With r2SCAN meta-GGA, we obtain for the (0001) AuPt2Te3 surface [P-3m1] (5.1 Å film) an average distance from each atom to its closest neighbor of 2.665 Å, a z_max − z_min of the slab's atomic positions of 2.762 Å and a closest atom–atom distance of 2.661 Å.
Calculations on the (11-20) surface of PtPd2Au [C2/m] (4.2 Å film) with r2SCAN meta-GGA yield an average distance from each atom to its closest neighbor of 2.689 Å, a z_max − z_min of the slab's atomic positions of 2.868 Å and a closest atom–atom distance of 2.488 Å.
With r2SCAN meta-GGA, we obtain for the (100) Au2RhY surface [I-4m2] (10.4 Å film) an average distance from each atom to its closest neighbor of 2.827 Å, a z_max − z_min of the slab's atomic positions of 8.590 Å and a closest atom–atom distance of 2.746 Å.
Calculations on a 2D slab of Tl2SrO2 [R-3m] (3 layers) with HSE06+D3 yield an average distance from each atom to its closest neighbor of 2.545 Å, an out-of-plane distance between the outermost atoms of 24.40 Å and a mean spacing of neighbouring layers of 9.234 Å.
With r2SCAN meta-GGA, we obtain for the (11-20) Cd4NaAs3 surface [R-3m] (6.7 Å film) an average distance from each atom to its closest neighbor of 2.711 Å, a z_max − z_min of the slab's atomic positions of 5.000 Å and a closest atom–atom distance of 2.589 Å.
Calculations on the (001) surface of Pt5P2 [C2/c] (7.3 Å film) with r2SCAN meta-GGA yield an average distance from each atom to its closest neighbor of 2.260 Å, a z_max − z_min of the slab's atomic positions of 5.827 Å and a closest atom–atom distance of 2.202 Å.
With DFT (PBEsol), we obtain for the (010) BiCuCa surface [Pnma] (4.6 Å film) an average distance from each atom to its closest neighbor of 2.673 Å, a z_max − z_min of the slab's atomic positions of 2.792 Å and a closest atom–atom distance of 2.543 Å.
With DFT (PBEsol), we obtain for a film with its surfaces parallel to the (11-20) planes of CoCuS2 (about 12 Å thick (on the ordered crystal's own axes), with Zn for the outermost Co) an average distance from each atom to its closest neighbor of 2.150 Å, an out-of-plane distance between the outermost atoms of 10.03 Å and a distance from a substituent to the closest unsubstituted atom of the slab of 2.283 Å.
Calculations on the (010) TiZrN surface [C2/m] (9.5 Å film) with r2SCAN meta-GGA yield an average distance from each atom to its closest neighbor of 2.066 Å, a z_max − z_min of the slab's atomic positions of 7.858 Å and a closest atom–atom distance of 1.931 Å.
With r²SCAN+D3(BJ), we obtain for a 2D slab of ThSe2Cl2 [C2/m] (2 layers) an average distance from each atom to its closest neighbor of 2.615 Å, an out-of-plane distance between the outermost atoms of 10.87 Å and a mean spacing of neighbouring layers of 6.403 Å.
Calculations on the (110) surface of SrCuTaS4 [P21/m] (9.2 Å film) with r2SCAN meta-GGA yield an average distance from each atom to its closest neighbor of 2.319 Å, a z_max − z_min of the slab's atomic positions of 7.780 Å and a closest atom–atom distance of 2.188 Å.
With DFT (PBEsol), we obtain for the (100) Pd2GdSi surface [Pnma] (3.7 Å film) an average distance from each atom to its closest neighbor of 2.481 Å, a z_max − z_min of the slab's atomic positions of 2.902 Å and a closest atom–atom distance of 2.403 Å.